| formula | space group | system | theory | work function [eV] |
|---|---|---|---|---|
| Sc4AgAl3 | Pmmm | (0 1 1)-oriented surface, top layer ScAl, then ScAl and ScAl | DFT (r2SCAN) | 3.60 |
| ScCu2Si2 | I4/mmm | (1 0 1)-oriented surface, top layer Sc, then Cu | DFT (r2SCAN) | 2.80 |
| NiPt2O6 | P-31m | (0001)-oriented surface, top layer 3 O, then 2 Pt | DFT (r2SCAN) | 7.77 |
| SrMg2MnN4 | Pmn21 | (1 0 0)-oriented surface, top layer SrMnN2, then N | DFT (r2SCAN) | 2.95 |
| La3Co2B2N3 | I4/mmm | (101) surface, ending in half a plane of N over La and Co | DFT (r2SCAN) | 2.78 |
| Mg5Rh4Au | P4/mmm | (1 0 1)-oriented surface, top layer a half layer of MgAu, then MgRh | DFT (r2SCAN) | 3.86 |
| Mg8Ir2Au | C2/m | (1 1 2)-oriented surface, top layer Mg, then Mg6Ir2Au | DFT (r2SCAN) | 3.93 |
| DyCr6Ge6 | Amm2 | (100) surface, ending in half a plane of DyGe2 over 3 Cr | DFT (r2SCAN) | 4.12 |
| Sc5Si3 | P63/mcm | (10-11)-oriented surface, top layer a half layer of Sc, then Si, Sc, ScSi, Sc, Si and 2 Sc | DFT (r2SCAN) | 3.22 |
| Ce3AlC | Pm-3m | (1 1 1)-oriented surface, top layer Ce3Al, then C | DFT (r2SCAN) | 3.04 |
| CdSnAsP | R3m | (01-12)-oriented surface, top layer a half layer of Cd, then AsP | r²SCAN+rVV10 | 5.01 |
| LaPt2Zn3 | P6/mmm | (10-10)-oriented surface, top layer LaZn, then Pt | DFT (r2SCAN) | 3.05 |